First-principles data

[r2SCAN+rVV10] YPTeS3 (P-1): nearest-neighbour bond length d(P–S) = 2.07 angstrom, nearest-neighbour bond length d(P–Te) = 2.40 angstrom, nearest-neighbour bond length d(Y–S) = 2.81 angstrom